Computed values

We ran MACE-MPA-0 (machine-learned potential) on Zn-site Sc in sphalerite (ZnS) (1 out of 27) and found that its energy of substitution is -1.70 eV.
We ran GAM on a neutral Cl interstitial in RbCrCl3 (P-1) (30-atom cell, from the pure elements) (remark: not the ground state; doubtful: it includes the strain energy of another functional's geometry) and found that its formation energy is -0.36 eV.
When LaLuO3 (Pnma) is calculated with DFT-HSE06, the unit cell dimension a is 6.010 Å, the lattice constant b is 8.399 Å and the unit cell dimension c is 5.813 Å.
We ran LDA+U on As substituting for Se in NpOSe (P4/nmm) (1 in 8) (remark: doubtful) and found that its near-Fermi-level density of states (DOS, window half-width ≈ 0.4 eV) is 0.474 states/eV per atom and its spin polarization near E_F is 31.65 %.
We ran DFT-r2SCAN on Ni-site Pt (site 1 of 3) in Mg3Ni5O8 (R-3m) (1 out of 10) (remark: not the ground state) and found that its net μ_spin per cell is 18 μB and its largest local spin magnetic moment μ_spin is 1.692 μB.
We ran SCAN+rVV10 on a neutral interstitial Li atom in ordered ZnSe0.8Te0.2 (Imm2) (relative to the pure elements, supercell of 30 atoms) (remark: doubtful: it includes the strain energy of another functional's geometry) and found that its formation energy is 0.59 eV.
We ran BEEF-vdW on the (110) surface of Cu2CdSiS2Se2 (Fmm2) (5.5 Å film) and found that its valence band maximum below the vacuum level is 6.03 eV.
When a neutral Ga-on-Se antisite (site 3 of 3) in ordered GaSe0.75S0.25 (P-6m2) (periodic cell with 48 atoms) is calculated with DFT (LDA) (remark: doubtful: the moment doesn't fit the electron count, so bands are partly filled on this k-mesh), the calculated width of the largest electronic gap close to E_F is 0.260 eV and the calculated E_gap (HOMO-LUMO) is 0.000 eV.
We ran PBEsol+SOC on Ti substituting for Zr in ZrMoO4 (I41/amd) (1 in 4) and found that its net μ_spin per cell is 7.989 μB, its largest local spin magnetic moment μ_spin is 1.710 μB and its maximum absolute m_orb over all atomic sites is 0.078 μB.
We ran DFT-PBEsol on Ge-site Fe (3-fold site) in ZrGe2N4 (R3m) (1 out of 8) and found that its net μ_spin per cell is 4 μB and its largest local spin magnetic moment μ_spin is 2.711 μB.
When a neutral Pt-on-Cu antisite (site 1 of 3) in PtPd4Cu3 (Pmma) (relative to the pure elements, supercell of 32 atoms) is calculated with PET-MAD-S 1.6 (machine-learned potential), the formation energy is -0.02 eV.
When Cs2N3Br (P4/mbm) is calculated with LAK (remark: doubtful: it includes the strain energy of another functional's geometry), the E_f is -0.90 eV/atom.
We ran DFT-r2SCAN on Fe-site Ag (site 1 of 6) in Fe6CoNi3 (P4mm) (doped with 16.7% silver) and found that its unit cell dimension a is 2.648 Å, its unit cell dimension c is 17.20 Å, its average distance from the impurity site to the 12 nearest atoms is 2.729 Å and its relative change in volume per atom is 5.955 %.
We ran DFT-PBEsol on the (001) surface of Mg2YPd (Cmcm) (4.1 Å film) and found that its near-Fermi-level density of states (DOS, window half-width ≈ 0.2 eV) is 0.937 states/eV per atom.
We ran PET-OMat-S (machine-learned potential) on CsRbCdPb (Ama2) and found that its Voigt–Reuss–Hill shear modulus is 4.38 GPa, its E_VRH is 11.29 GPa, its highest phonon frequency at q = 0 for the cell used in the calculation is 145.8 1/cm, its mixing energy relative to Cs2CdPb and Rb2CdPb in the Cmcm structure is 2.377 meV/atom, its Poisson's ratio (Voigt–Reuss–Hill average) is 0.290 and its polycrystalline longitudinal sound velocity is 1.781 km/s.
We ran DFT-PBEsol on Ta2IrNi8 (C2/m) and found that its calculated band gap is 0.00 eV.
When Ni3Ga2Al (P-3m1) is calculated with DFT (LDA), the near-Fermi-level density of states (DOS, window half-width ≈ 0.2 eV) is 0.432 states/eV per atom.
When the (10-10) surface of LaAg3In2 (P63/mmc) (12.4 Å film) is calculated with DFT-r2SCAN, the mean NN distance is 2.928 Å, the slab thickness between the outermost nuclei is 11.22 Å and the shortest interatomic contact is 2.831 Å.
We ran SOGGA on Cu-site Li in HfCuSn (P31m) (1 out of 9) (remark: doubtful: it includes the strain energy of another functional's geometry) and found that its energy of substitution is -0.35 eV.
We ran DFT-PBEsol on a neutral interstitial Li atom in K3NaP2O6F2 (P-3m1) (relative to the pure elements, supercell of 28 atoms) and found that its formation energy is 1.63 eV.
We ran DFT-r2SCAN on Te substituting for Si in chalcopyrite ZnSiAs2 (I-42d) (1 in 10) and found that its unit cell dimension a is 5.636 Å, its unit cell dimension c is 11.10 Å, its average distance from the impurity site to the 4 nearest atoms is 2.759 Å and its relative change in volume per atom is 2.735 %.
When In8TeSeS2 (Cm) is calculated with DFT-PBEsol, the near-Fermi-level density of states (DOS, window half-width ≈ 0.4 eV) is 0.314 states/eV per atom and the mixing energy relative to In4TeS and In4SeS in the C2/m structure is 4.176 meV/atom.
We ran vdW-DF3-opt1 on WS2O (Cmme) and found that its mean atomic volume is 22.6 Å³/atom.
We ran GFN1-xTB (tight binding) on a neutral vacant Se site (site 4 of 5) in Ti3Se5 (P-1) (periodic cell with 32 atoms) and found that its near-Fermi-level density of states (DOS, window half-width ≈ 0.4 eV) is 2.582 states/eV per atom.
When the (1 0 0) surface of CuIn5 (I4/mcm) (3.5 Å thick film) is calculated with DFT-PBEsol, the calculated band gap is 0.00 eV.
We ran DFT-HSE06 on C-site Ge in Ta3AlC2 MAX phase (1 out of 16) and found that its energy of substitution is 5.16 eV.
We ran DFT (LDA) on Se-site P (site 7 of 8) in Mg3Cd2Zn3Se8 (Pm) (1 out of 16) (remark: doubtful: the moment doesn't fit the electron count, so bands are partly filled on this k-mesh) and found that its net μ_spin per cell is 0.605 μB and its largest local spin magnetic moment μ_spin is 0.321 μB.
When Te-site Bi (site 5 of 7) in MgCd5HgTe7 (P1) (1 out of 14) is calculated with MACE-MPA-0 (machine-learned potential), the energy of substitution is 1.38 eV.
We ran DFT-HSE06 on PdSiS3 (C2/m) and found that its calculated band gap is 2.35 eV.
When Mg4Ni2PdCu (C2/m) is calculated with DFT-HSE06, the calculated band gap is 0.00 eV.
We ran DFT (LDA) on the (010) surface of RuNiCu (Imm2) (3.6 Å film) and found that its net magnetic moment μ is 0.29 μB per atom.
We ran DFT-HSE06 on the (110) surface of Hf2Ru (P4/mmm) (4.5 Å film) and found that its electron work function is 3.84 eV.